Q: What does LC-ωPBE-D3(BJ)/SMD//B3LYP-D4 give for the aqueous oxidation of the Si-H bond of SiH-H on an edge of a ten-atom cage cut from silicon and capped with H, as on a (100) face (a cluster model of silicon) by H2O2 with F⁻ (1 mol dm⁻³ preassociated etchant, 3 further water molecules treated explicitly, oxidation in more than one elementary step) (remark: this method missed its lab check)?
A: The overall free-energy barrier ΔG‡ (25 °C, largest climb from the reactants or any earlier minimum) is 150.2 kJ/mol and the lg(k/s⁻¹) per bond from Eyring theory at 25 °C and c(preassociated etchant) = 1 mol/L is -13.5.

Q: What does optB88-vdW//rev-vdW-DF2 give for SiH₂CH₃ adsorbed on Si-terminated IrSi(011) (axes b < a < c) precovered with 19.1 Ir per nm² (surface cell area 1.57 nm²) (remark: the same calculation in rev-vdW-DF2 missed its lab check on clean surfaces; an adsorbed state may be short-lived)?
A: The formation energy referenced to gas-phase CH₄, SiH₄ and H₂ is -1.37 eV and the change in adsorption energy relative to the clean surface (positive = weaker binding) is -0.17 eV.

Task: estimate the r²SCAN+rVV10 result for Nd-substituted m-phase HfO₂ (P21/c) with a Nd cation fraction of 6.25% and a compensating O-vacancy fraction of 1.56% (on a (001) polar-phase template at 0% epitaxial strain, in its own energetically favored orientation, one Hf₃₀Nd₂O₆₃ quasirandom configuration) (remark: not checked against measurements).
Answer: film energy relative to the polar orthorhombic phase (Pca2_1) film -16.2 meV per formula unit

Q: What does r²SCAN+rVV10//rev-vdW-DF2 give for the reaction Rh(Me-amd)(CO)2* → Rh(CO)2* + Me-amd* on Rh(111) precovered with 23.5 B per nm² (1.57 nm² cell, Me-amd: N,N'-dimethylacetamidinate) (remark: the same calculation in rev-vdW-DF2 missed its lab check on clean surfaces' barriers; the layer has a lower arrangement that the search missed; the surface itself rearranges; the search may have missed a lower arrangement of the layer; DFT didn't follow the whole path; the slab's lower magnetic state isn't used)?
A: The transition-state energy relative to the gas-phase reactant is -2.43 eV.

Task: estimate the PBEsol on rescaled r²SCAN geometries result for the C-N pair (C off-centre on a vacant Ni site and N off-centre on a vacant Ni site) in nickel monosilicide (NiSi) (Pnma, #62) (MnP-type, 96-site supercell, C–N distance 5.17 Å, lattice-site separation 4.08 Å, no common host neighbors, C coordinated by 4 Si and 1 Ni, N by 3 Si and 1 Ni) (remark: not checked against measurements; may include binding to the vacancies beside the guests; the interaction reaches far, so further shells and periodic images may matter).
Answer: pair binding energy (positive when binding is favorable) 0.145 eV

Q: What does r²SCAN on r²SCAN+rVV10 geometries give for the reaction Hf-O + H2O → Hf-OH + H-O of one molecule with one Hf-O bond in La₂Hf₂O₇ glass (one typical scissile bond of 2.27 Å, first coordination shell of the attacked Hf: 6 O, of the leaving O: 2 Hf, 2 La at 90°, 97° and 171° from the bond) (remark: the same calculation in r2SCAN+rVV10 missed its lab check on reaction energies; a learned potential made the glass; other bonds change too; the search is unsure in glasses with a metal; the molecule falls apart with no barrier; the energy may include a settling of the glass)?
A: The reaction energy ΔE referenced to the isolated molecule and the bare glass, negative if favorable is -0.29 eV.

Q: What does HSE06 on r²SCAN geometries give for an O atom (bonded to 2 In and 2 Ga at 1.93 to 2.39 Å) in amorphous In-Ga-Zn oxide (In:Ga:Zn = 2:3:1) (defect-free, quenched sample 3) (remark: such values missed their lab check; a learned potential made the glass)?
A: The ¹⁷O quadrupolar coupling constant C_Q is 2.25 MHz.

Q: What does a mean-field microkinetic model on rev-vdW-DF2 (worse than guessing on published processes) give for AB-type thermal ALD of Ni₂Si (A = Ni(PF₃)₄, B = SiH₃Cl) on the Ni-terminated δ-Ni₂Si(100) surface in the b < a < c cell setting (doses: 10 Pa for 2 s then 100 Pa for 10 s, with 5 s purges) (remark: this model missed its lab check; growth from the precursor alone may be false; saturation is unsure, as dense layers rebuild the surface; unlimited, CVD-like growth from an endless supply of gas, off the film's composition, with solid Ni12P5 favoured)?
A: The net areal density of Ni atoms added per cycle at 200 °C is 1.1 atoms/nm² and the net areal density of Si atoms added per cycle at 200 °C is 0.031 atoms/nm².